Calculated properties

Within LAK on r2SCAN geometries, a Zn atom (bonded to 4 O; 1.66 Å from the defect) at an O vacancy (charge 0; the missing O was bonded to 1 In and 3 Zn; nearest metals Zn at 1.7 Å, Zn at 1.9 Å, In at 2.0 Å, Zn at 2.5 Å and Ga at 3.5 Å) in amorphous InGaZnO4 (remark: such values missed their lab check; a learned potential made the glass; it may ionize in a larger cell) is found to have a ⁶⁷Zn quadrupolar coupling constant C_Q of -16.9 MHz.